r2SCAN+rVV10 gives orthorhombic Al1 S3 Y1 (Ama2) a magnetic moment of 0.00 μB/atom. r2SCAN meta-GGA gives gamma''-NbNi3 (I4/mmm) a magnetic moment of 0.00 μB/atom. r2SCAN+rVV10 predicts that MgZnTeSe (R3m) has a magnetic moment of 0.00 μB/atom. r2SCAN meta-GGA gives orthorhombic Er1 Na1 O6 Ti2 (Pmn21) (remark: 4f moments left out) a magnetic moment of 0.00 μB/atom. r2SCAN+U gives cubic Fe4 La1 Mn3 O12 (Im-3) a magnetic moment of 0.00 μB/atom. HSE06+D3 gives rhombohedral Ge1 S4 Sb2 (R-3m) a magnetic moment of 0.00 μB/atom. r2SCAN meta-GGA gives tetragonal N1 V8 (P42/mnm) a magnetic moment of 0.00 μB/atom. r2SCAN+rVV10 predicts that tetragonal Cd5 O1 S4 (I-4) has a magnetic moment of 0.00 μB/atom. r2SCAN+rVV10 predicts that tetragonal La1 Mg1 Si1 (I4/mmm) has a magnetic moment of 0.00 μB/atom. r2SCANh predicts that NaCuTiS3 (Pnma) has a magnetic moment of 0.00 μB/atom. r2SCAN meta-GGA gives CrPd6Te2 (I-4m2) a magnetic moment of 0.00 μB/atom. r2SCAN meta-GGA gives monoclinic Mg2 O5 Te1 (C2/c) a magnetic moment of 0.00 μB/atom. r2SCAN meta-GGA gives Pd6Ag5Sn (P2/m) a magnetic moment of 0.00 μB/atom. r2SCAN+rVV10 gives hexagonal As1 Ta3 Te3 (P63/m) a magnetic moment of 0.00 μB/atom. r2SCAN+rVV10 gives orthorhombic Au1 In1 Se2 (Ibam) a magnetic moment of 0.00 μB/atom. r2SCAN+D4 predicts that cubic Hf1 O1 S1 (P213) has a magnetic moment of 0.00 μB/atom. r2SCAN+rVV10 predicts that monoclinic C2 F3 Li1 N4 Pr2 (C2/c) (remark: 4f moments left out) has a magnetic moment of 0.00 μB/atom. r2SCAN+rVV10 predicts that hexagonal Rb2 S2 (P-62m) has a magnetic moment of 0.00 μB/atom. r2SCAN+rVV10 gives CdGeO3 ilmenite a magnetic moment of 0.00 μB/atom. HSE06 hybrid DFT gives rock-salt PbTe a magnetic moment of 0.00 μB/atom. r2SCAN meta-GGA gives trigonal N8 Ra1 Sr1 Ta4 (P-31m) a magnetic moment of 0.00 μB/atom. r2SCAN+rVV10 gives Sr2CuIn3 (P3m1) a magnetic moment of 0.00 μB/atom. r2SCAN+rVV10 predicts that hexagonal O1 Sr1 Te1 Zn1 (P63mc) has a magnetic moment of 0.00 μB/atom. r2SCAN+rVV10 predicts that monoclinic I8 La2 Sn1 (C2/m) has a magnetic moment of 0.00 μB/atom. r2SCAN meta-GGA predicts that tetragonal Al2 V1 (I41/amd) has a magnetic moment of 0.00 μB/atom. r2SCAN meta-GGA gives rhombohedral Al2 Co1 Fe4 (R-3m) a magnetic moment of 1.54 μB/atom. optB86b-vdW gives monoclinic Br2 Ca1 O2 Pb2 (C2/m) a magnetic moment of 0.00 μB/atom. HSE06 hybrid DFT gives CaGa2P2 (P63/mmc) a magnetic moment of 0.00 μB/atom. r2SCAN+U gives trigonal Cr2 Ga4 O9 (P-3c1) a magnetic moment of 0.00 μB/atom. r2SCANh predicts that monoclinic Ag24 N1 P7 Se32 (Cm) has a magnetic moment of 0.00 μB/atom. r2SCAN meta-GGA gives cubic Cu63 V1 (Fm-3m) a magnetic moment of 0.05 μB/atom. r2SCAN meta-GGA predicts that tetragonal Fe1 La1 Rh1 Si2 (I-4m2) has a magnetic moment of 0.00 μB/atom.